ZrO<sub>2</sub> (Pca2₁) ((011)-oriented layer strained biaxially by 0%, whole-crystal polarization flip by way of the tetragonal polymorph) was studied in PBEsol (remark: the same calculation in r2SCAN+rVV10 missed its lab check; real films switch at far lower fields), where its ideal coercive field from the steepest point of the switching energy profile, forward equals 10.6 MV/cm and its backward-switching intrinsic E<sub>c</sub>, from the steepest gradient of the energy–polarization path equals 10.7 MV/cm.
polar o-ZrO<sub>2</sub> with 12.5% of the cations replaced by Ti (film orientation (111), biaxial strain +2%, one Zr<sub>28</sub>Ti<sub>4</sub>O<sub>64</sub> SQS, switching path: uniform, via tetragonal) was studied in LDA (remark: the same calculation in r2SCAN+rVV10 missed its lab check; the polar phase is strongly distorted; real films switch at far lower fields), where its ideal coercive field from the steepest point of the switching energy profile, forward equals 6.5 MV/cm and its backward-switching intrinsic E<sub>c</sub>, from the steepest gradient of the energy–polarization path equals 6.7 MV/cm.
wurtzite Al0.75Sc0.25N with P on 2.08% of the anion sites (stress-free, one quasi-random Al36Sc12PN47 cell, uniform polarization reversal through the layered hexagonal structure) was studied in LDA (remark: the same calculation in r2SCAN+rVV10 missed its lab check; real films switch at far lower fields), where its ideal coercive field from the steepest point of the switching energy profile, forward equals 15.0 MV/cm and its backward-switching intrinsic E<sub>c</sub>, from the steepest gradient of the energy–polarization path equals 14.4 MV/cm.
erbium-doped Hf<sub>0.5</sub>Zr<sub>0.5</sub>O<sub>2</sub> in the polar Pca2_1 phase, Er on 6.25% of cation sites with compensating V_O on 1.56% of O sites ((111) film with ε<sub>xx</sub> = ε<sub>yy</sub> = +2% in the film plane, one Hf<sub>15</sub>Zr<sub>15</sub>Er<sub>2</sub>O<sub>63</sub> SQS supercell, homogeneous reversal via space group Pbcm, O atoms traversing the cation planes) was studied in LDA (remark: the same calculation in r2SCAN+rVV10 missed its lab check; real films switch at far lower fields), where its ideal coercive field from the steepest point of the switching energy profile, forward equals 20.3 MV/cm and its backward-switching intrinsic E<sub>c</sub>, from the steepest gradient of the energy–polarization path equals 18.6 MV/cm.
O-deficient orthorhombic Pca2_1 Hf<sub>0.5</sub>Zr<sub>0.5</sub>O<sub>2</sub> with uncompensated vacancies on 1.56% of the O sites ((001) film with ε<sub>xx</sub> = ε<sub>yy</sub> = +2% in the film plane, one Hf<sub>16</sub>Zr<sub>16</sub>O<sub>63</sub> SQS supercell, homogeneous reversal via space group Pbcm, O atoms traversing the cation planes) was studied in r2SCAN (remark: the same calculation in r2SCAN+rVV10 missed its lab check; real films switch at far lower fields), where its ideal coercive field from the steepest point of the switching energy profile, forward equals 15.3 MV/cm and its backward-switching intrinsic E<sub>c</sub>, from the steepest gradient of the energy–polarization path equals 15.3 MV/cm.
Within LDA, gadolinium-doped HfO<sub>2</sub> in the polar Pca2_1 phase, Gd on 6.25% of cation sites with compensating V_O on 1.56% of O sites ((111) epitaxial film, biaxial strain of -2%, alloy modelled by one Hf<sub>30</sub>Gd<sub>2</sub>O<sub>63</sub> SQS, spatially uniform switching where the spacer layers turn polar and the polar layers turn into spacers) (remark: the same calculation in r2SCAN+rVV10 missed its lab check; real films switch at far lower fields) is found to have an ideal coercive field from the steepest point of the switching energy profile, forward of 7.7 MV/cm and a backward-switching intrinsic E<sub>c</sub>, from the steepest gradient of the energy–polarization path of 9.0 MV/cm.
Within LDA, polar orthorhombic (Pca21) HfO2 with Y on 6.25% of the cation sites and compensating vacancies on 1.56% of the O sites ((001) film at +1% biaxial strain, one quasi-random Hf30Y2O63 cell, uniform polarization reversal with oxygen crossing the cation planes, through Pbcm) (remark: the same calculation in r2SCAN+rVV10 missed its lab check; real films switch at far lower fields) is found to have an ideal coercive field from the steepest point of the switching energy profile, forward of 18.6 MV/cm and a backward-switching intrinsic E<sub>c</sub>, from the steepest gradient of the energy–polarization path of 18.0 MV/cm.
Pca2₁ HfO<sub>2</sub> with La on 9.38% and V on 9.38% of the cation sites (no applied stress, one quasirandom Hf<sub>26</sub>La<sub>3</sub>V<sub>3</sub>O<sub>64</sub> supercell, single-domain homogeneous reversal, Pbcm-mediated, O crossing from one side of the cation planes to the other) was studied in LDA (remark: the same calculation in r2SCAN+rVV10 missed its lab check; the polar phase is strongly distorted; real films switch at far lower fields), where its ideal coercive field from the steepest point of the switching energy profile, forward equals 23.8 MV/cm and its backward-switching intrinsic E<sub>c</sub>, from the steepest gradient of the energy–polarization path equals 14.7 MV/cm.
La-doped wurtzite Zn<sub>0.67</sub>Mg<sub>0.33</sub>O with La on 4.17% of cation sites and charge-compensating vacancies on 2.08% of cation sites (zero stress, single Zn<sub>29</sub>Mg<sub>16</sub>La<sub>2</sub>O<sub>48</sub> SQS, homogeneous polarization switching via the nonpolar h-BN-like phase) was studied in PBEsol (remark: the same calculation in r2SCAN+rVV10 missed its lab check; real films switch at far lower fields), where its ideal coercive field from the steepest point of the switching energy profile, forward equals 10.0 MV/cm and its backward-switching intrinsic E<sub>c</sub>, from the steepest gradient of the energy–polarization path equals 9.7 MV/cm.
Within PBEsol, anion-doped polar o-ZrO<sub>2</sub> with 3.12% of the anion sites occupied by N and 1.56% of the O sites vacant as charge compensation (film normal (001), +2% biaxial strain, Zr<sub>32</sub>O<sub>61</sub>N<sub>2</sub> supercell, collective polarization reversal by polar-spacer layer role swap) (remark: the same calculation in r2SCAN+rVV10 missed its lab check; real films switch at far lower fields) is found to have an ideal coercive field from the steepest point of the switching energy profile, forward of 25.5 MV/cm and a backward-switching intrinsic E<sub>c</sub>, from the steepest gradient of the energy–polarization path of 25.2 MV/cm.